Relaxed structures from a DFT study of the gas-phase protolysis WO2(NH2)Cl + NH3 → WO2(NH2)2 + HCl

They can include metastable forms and fragments. Learned potentials proposed many of the starting structures.

A free molecule (1 Cl, 2 H, 1 N, 2 O and 1 W atoms, singlet), relaxed in ωB97X-D3(BJ):
7
pbc="F F F"
W 0.493 -0.453 0.264
Cl 0.801 -2.119 -1.257
N -0.817 0.819 -0.356
H -0.576 1.693 -0.804
H -1.789 0.795 -0.08
O -0.066 -1.112 1.725
O 1.954 0.377 0.508

The reactants' complex (1 Cl, 5 H, 2 N, 2 O and 1 W atoms, singlet), relaxed in ωB97X-D3(BJ):
11
pbc="F F F"
W -0.283 0.286 0.16
Cl -0.643 -0.872 -1.864
N -1.953 1.267 0.072
H -2.832 0.919 0.428
H -2.065 2.148 -0.41
O -0.457 -0.542 1.646
O 0.855 1.561 0.211
N 1.624 -1.044 -0.046
H 1.391 -2.032 -0.069
H 2.145 -0.822 -0.888
H 2.217 -0.868 0.76
